Compound  Space group  System  Method  Remark  Calculated band gap [eV]
YbMn2Ge2 (ytterbium manganese germanide)  I4/mmm  (100) surface plane, d_slab = 7.8 Å  mBEEF  4f levels left out  0.00